Computed values

crystal & space group & theory & computed E$_{g}$ [eV] \\
\hline
tetragonal Fr$_{2}$NaAt & P4/mmm, no. 123 & HSE06 & 0.00 \\